tetragonal CdPd2Mn in No. 139 was studied in r2SCAN meta-GGA, where its volume equals 15.9 Å³ per atom.
Within r2SCAN+rVV10, tetragonal Ba4SbAsO in No. 107 is found to have a shear modulus of 21 GPa and a Young's modulus of 52 GPa.
monoclinic Mo2Zr2C3 in No. 12 was studied in r2SCAN, for its lowest face, where its surface energy equals 1.89 J/m² and its work function equals 3.74 eV.
Within r2SCAN meta-GGA, Ac2Au3Zn in Fmmm is found to have a bulk modulus of 75 GPa.